First-principles data

| compound | symmetry | functional | average electronic part of the relative permittivity | long-wavelength index of refraction (isotropic average) |
|---|---|---|---|---|
| monoclinic As3 Be2 P1 Si2 | C2 | r2SCAN+D3(BJ) | 9.413 | 3.068 |